Computed values

According to optB88-vdW//rev-vdW-DF2, F loss from SiH2F* to give SiH2* and F* on the Si-terminated (10-11) facet of hexagonal-phase MoSi2 (remark: the same calculation in rev-vdW-DF2 missed its lab check; the surface itself rearranges; a pose with a barely broken bond is lower; further bonds break past the saddle) has an activation barrier from the adsorbed reactant of 0.07 eV.
At the RPBE//rev-vdW-DF2 level, oxygen atom transfer from adsorbed IrO(Me-amd) to the Ir(111) surface leaving adsorbed Ir(Me-amd) (Me-amd: N,N'-dimethylacetamidinate) (remark: the barrier may be far too high, as the path may not begin at the reactant's lowest pose) shows an activation barrier from the adsorbed reactant of 0.65 eV.
According to RPBE//rev-vdW-DF2, the reaction CH2OH* → HCHO* + H* on Ru(10-15) has an activation barrier from the adsorbed reactant of 0.68 eV.
According to r2SCAN+rVV10//rev-vdW-DF2, the reaction CCCC* → CCC* + C* on Co/Si-terminated CoSi(100) (remark: the same calculation in rev-vdW-DF2 missed its lab check; the surface itself rearranges; the slab's lower magnetic state isn't used) has an activation barrier from the adsorbed reactant of 0.89 eV.
According to rev-vdW-DF2, Mo(NH)Cl3_ads → MoCl3_ads + NH_ads on Mo2N(001) (β phase, Mo/N surface termination) (remark: this method missed its lab check; the program warned about an electronic state; a much lower path may exist) has an activation barrier from the adsorbed reactant of 1.34 eV.
At the rev-vdW-DF2 level, Al(CH3)3* → Al(CH3)2* + CH3* on Al-terminated γ-TiAl(110) (remark: this method missed its lab check; the top lies below the separated reactants or products) shows an activation barrier from the adsorbed reactant of 0.03 eV and an energy of the transition state relative to the gas-phase reactant of -0.95 eV.
According to r2SCAN+rVV10//rev-vdW-DF2, the reaction Ti(N(CH3)2)2(NH)* → Ti(N(CH3)2)2N* + H* on N/Ti-terminated TiN(100) (remark: the same calculation in rev-vdW-DF2 missed its lab check) has an activation barrier from the adsorbed reactant of 1.16 eV.
According to rev-vdW-DF2, the reaction NH3* → NH2* + H* on Mo(110) precovered with 7.1 F per nm² (1.12 nm² cell) (remark: this method missed its lab check on clean surfaces' barriers; the barrier may be too high, as the path starts above the reactants' lowest state; the layer rearranges into a higher form than its reference, and a lower one may exist) has an activation barrier from the adsorbed reactant of 0.99 eV, a reverse activation barrier from the separately adsorbed products of 1.35 eV and an energy of the transition state less that on the clean surface, both relative to the gas of 0.25 eV.